Simulation summary

According to r2SCAN meta-GGA, BaPbTeO6 (P312, No. 149) has a Te–O nearest-neighbor distance of 1.94 Å, a Pb–O nearest-neighbor distance of 2.18 Å and a Ba–O nearest-neighbor distance of 2.72 Å.

According to r2SCAN meta-GGA, La4ZrN5 (I4, No. 79) has a compression modulus of 127 GPa.

According to r2SCAN meta-GGA, V4CAs2 (Pbam) has a V–C nearest-neighbor distance of 1.98 Å and a V–As nearest-neighbor distance of 2.47 Å.

At the r²SCAN shifted to the HSE06 gap level, BaZn(SeO3)2 (P21/c) shows an E_onset (direct absorption, α = 1/μm) of 5.37 eV, a computed absorption onset relative to the band gap of 0.13 eV, an E_onset (direct absorption, α = 10/μm) of 5.68 eV, a direct-transition absorption coefficient α(589 nm) of 0.00 per μm and an ideal solar cell efficiency for a 0.5 μm thick absorber with direct absorption only of 0.0 %.

According to r2SCAN meta-GGA, Y2Zr2O7 (C2/m) has a bulk-to-shear modulus ratio of 4.57, a speed of sound (longitudinal) of 5.60 km/s, a transverse acoustic velocity of 2.30 km/s, a Debye velocity of 2.61 km/s, a Debye temperature of 306 K and a κ_L,min of 0.88 W/(m K).

According to HSE06 hybrid DFT, C5H5BrCuIN2 (P21/c) has a computed band-gap energy of 2.86 eV.

At the r2SCAN meta-GGA level, TlAsF6 (thallium hexafluoroarsenate) (R-3, No. 148) shows a linear pressure coefficient of E_g of -187 meV/GPa, a computed slope of E_g versus the natural logarithm of volume of 3.79 eV, a computed change in the smallest direct energy gap per unit volumetric strain of 3.67 eV and a bulk modulus of 20.2 GPa.

At the HSE06 hybrid DFT level, Cs2RbMo3F12 (R-3m, No. 166) shows a computed band-gap energy of 3.36 eV.

At the r2SCAN meta-GGA level, Sr6MgAg (I4/mmm, No. 139) shows a shear modulus of 9.5 GPa, a Young's modulus E of 23.7 GPa, a Poisson's ratio σ of 0.25, a D_calc of 3.07 g/cm^3, a bulk modulus of 15.8 GPa and a universal anisotropy index (5G_V/G_R + K_V/K_R − 6) of 0.33.

According to r2SCAN meta-GGA, Y2Ga2Al3 (C2/m, No. 12) has an average volume per atom of 20.0 Å³/atom.

According to r2SCAN meta-GGA, CaIr2Al9 (I4_1/amd, No. 141) has an electric field gradient V_zz at Ca of -0.99 ×10²¹ V/m², an asymmetry parameter η of the Ca EFG tensor of 0.00, a magnitude of e²qQ/h at the Ca site of 0.975 MHz and a highest pure quadrupole resonance frequency of calcium of 0.209 MHz.

According to r2SCAN meta-GGA, Ba3Al2Ge3 (Cmcm, No. 63) has a color coordinate L* of 75, an a* coordinate in CIELAB color space of 1, a color parameter b* of -2 and a C* value in CIELAB color space of 2.

According to r2SCAN meta-GGA, Ni12Sn3Bi (P4/mmm, No. 123) has a reflectivity (450 nm) of 47 %, a reflectivity (550 nm) of 63 %, a reflectivity (633 nm) of 69 % and a reflectivity (650 nm) of 70 %.

At the r2SCAN meta-GGA level, Ca2Ir2AlSn3 (Cm, No. 8) shows an average volume per atom of 21.6 Å³/atom.

According to HSE06 hybrid DFT, Mn4OF6 (P4_2/nmc, No. 137) has a computed band-gap energy of 4.11 eV.

According to r2SCAN meta-GGA, HfPS (Immm, No. 71) has an electric field gradient V_zz at S of -1.67 ×10²¹ V/m², an asymmetry parameter η of the S EFG tensor of 0.97, a magnitude of e²qQ/h at the S site of 2.80 MHz and a highest pure quadrupole resonance frequency of sulfur of 1.60 MHz.